2H-MoTe<sub>2</sub> (P6<sub>3</sub>/mmc, #194), Cu interstitial | DD-RSH-CAM | nearest-neighbor Cu-Te distance (charge state +1) 2.48 Å | nearest-neighbor Cu-Te distance (charge state 0) 2.49 Å
Te-I, Cu interstitial | DD-RSH-CAM | nearest-neighbor Cu-Te distance (charge state +1) 2.64 Å